Si_i in 3C-silicon carbide (3C polytype, +2 charge state, Td symmetry) was studied in r2SCAN meta-GGA (remark: the ground state's spin is unsure; another spin is lower in r2SCAN), where its average distance between the defect Si atom and 4 neighboring C atoms equals 1.835 angstrom and its net μ_spin equals 2 μ_B.